Calculated properties

Within HSE06, monoclinic Ti₆Rb₂O₁₃ (space group C2/m, no. 12) is found to have a calculated least direct gap of 4.56 eV, a density of 4.07 g/cm³ and an energy above competing phases of -10 meV/atom.